First-principles data

| compound | symmetry | case | theory | remark | defect formation energy [eV] |
|---|---|---|---|---|---|
| Cs4 Fe2 O5 | C2/c, No. 15 | neutral oxygen vacancy defect (Vac_O) (site 2 of 3), 44-atom supercell, elemental reference states | r2SCAN+rVV10 | not the ground state; doubtful: it includes the strain energy of another functional's geometry | 3.8 |
| Al1 As6 Ga6 P1 | R3m, No. 160 | neutral gallium vacancy defect (Vac_Ga) (site 6 of 6), 42-atom supercell, elemental reference states | HSE06 | doubtful: it includes the strain energy of another functional's geometry | 4.2 |
| Ag3 In5 | Pmm2, No. 25 | neutral indium vacancy defect (Vac_In) (site 4 of 5), 32-site supercell, μ_In at the In-rich limit | PBEsol | - | 0.4 |
| Ir2 Mg1 Sn2 | Pmmn, No. 59 | neutral iridium vacancy defect (Vac_Ir) (8-fold site), 30-atom supercell, elemental reference states | r2SCAN-L | doubtful: it includes the strain energy of another functional's geometry | 0.9 |